- Ge(111) surface with each topmost Ge atom bonded to one H atom, etch step (*Ge)Si(OH)3 + H2O(g) → *GeH + Si(OH)4(g) (H2O breaking the last Si-Ge back bond), 1.25 nm² surface cell: RPBE//r²SCAN+rVV10 (remark: r2SCAN+rVV10 missed its lab check on barriers) energy barrier from the adsorbed reactants to the transition state 1.18 eV, TS energy relative to isolated reactants 0.99 eV, reverse barrier from the adsorbed products 1.72 eV
- α-cristobalite SiO2(101) surface with 4.9 single silanol groups/nm², reaction O-AlMe2* + H2O2 → O-AlMe(OMe)* + H2O (oxidant's insertion; following O-H* + AlMe3 → O-AlMe2* + CH4; the grafted Al is bonded to one O and one OH of the surface), 1.63 nm² supercell: r²SCAN+rVV10 (remark: not checked against measurements; a lower path may exist) E_a (from the adsorbed state) 0.68 eV, TS energy relative to isolated reactants -0.22 eV, reverse energy barrier starting from an intermediate 4.90 eV, overall kinetic barrier (largest E_later − E_earlier over all pairs of states, counting desorption) 1.10 eV
- β-phase Si3N4(0001) with mixed surface termination, 6.0 NH2 plus 6.0 NH per nm², etch step (*N)SiF3 + HF(g) → *NH + SiF4(g) (HF breaking the last Si-N back bond; once the site has reacted with 2 HF; the site also has a dative bond), 1.50 nm² surface cell: ωB97M-V//r²SCAN+rVV10 (remark: r2SCAN+rVV10 missed its lab check on barriers; a higher saddle may lie on the way; other bonds change too; the reference surface relaxed to a lower form; the saddle covers only a later part of the step) intrinsic activation energy (relative to the adsorbed reactant) 0.97 eV, transition state energy with respect to the separated reactants 0.28 eV, overall barrier height with desorption, max(E_j − E_i) for state j after state i 0.97 eV